First-principles data

[GGA-PBEsol] BAs, film, in (110) orientation,, approximately 14 Å thick, with N on the outermost As sites: E_vac − EF = 4.74 eV
[GGA-PBE] Ga₃Sn (space group #8), (010) surface plane, 7.8 Å thick film: E_vac − EF = 4.25 eV
[GGA-PBEsol] Th2Ag (space group I4/mcm), (101) surface, 6.8 Å film: E_vac − EF = 3.39 eV
[r²SCAN] NiAl₃ (space group #11), (010) surface plane, 8.6 Å thick film: E_vac − EF = 4.32 eV
[GGA-PBE] YCu, (110) film, about 7 Å thick, with Zn for the outermost Y: E_vac − EF = 4.13 eV
[GGA-PBEsol] Zn₂C (space group #136), (001) surface plane, 4.9 Å thick film: E_vac − EF = 4.53 eV
[GGA-PBEsol] AgCuSn, film, in (001) orientation,, approximately 13 Å thick, with Sb on the outermost Sn sites: E_vac − EF = 4.74 eV
[PBE+D3(BJ)] AuScSSe (space group #156), two-dimensional structure, 3L (remark: doubtful): E_vac − EF = 5.11 eV
[GGA-PBE] TiNiSi2 (space group Pmmn), (100) surface, 3.8 Å film: E_vac − EF = 4.78 eV
[r2SCAN+rVV10] CoPtGe₂ (space group #31), (100) surface plane, 5.4 Å thick film: E_vac − EF = 4.81 eV
[GGA-PBEsol] PdNiSi₄ (space group #166), (112̄0) surface plane, 3.9 Å thick film: E_vac − EF = 4.49 eV
[LDA] C54 TiSi2 (space group Fddd), (100) surface, 6.0 Å film: E_vac − EF = 4.15 eV; vs experiment: TiSi2 (Fddd): work function 4 eV
[RPBE] WMoSi₄, film, in (100) orientation,, t_film ≈ 8 Å, surface ∥ parent {001}_tet: E_vac − EF = 4.41 eV
[rev-vdW-DF2] PbSi₃C₃Sn (space group #160), two-dimensional structure, 2L (remark: doubtful): E_vac − EF = 4.80 eV
[LDA] Mo, film, in (001) orientation,, approximately 11 Å thick, with Ti on the outermost Mo sites: E_vac − EF = 3.59 eV
[GGA-PBEsol] V₂CSi (space group #166), (112̄0) surface plane, 7.2 Å thick film: E_vac − EF = 3.96 eV